First-principles data

crystal  space group  functional  result
hexagonal magnesium metasilicate  P63/mmc, hexagonal  a fit to the RPA's screening (on r²SCAN's bands)  inverse range of the dielectric screening 1.49 Å⁻¹
orthorhombic Ni8ZnSi2  Immm, orthorhombic  PBEsol+DMFT at 600 K with a fixed double counting, paramagnetic  calculated paramagnetic-phase band gap from dynamical mean-field theory 0.0 eV; effective mass enhancement from dynamical mean-field theory 1.44; Sommerfeld coefficient γ per formula unit from DMFT 17.3 mJ/(mol K²); largest instantaneous local magnetic moment along one axis from DMFT 0.99 μ_B; maximum single-axis long-lived local moment of the paramagnetic phase from DMFT 0.11 μ_B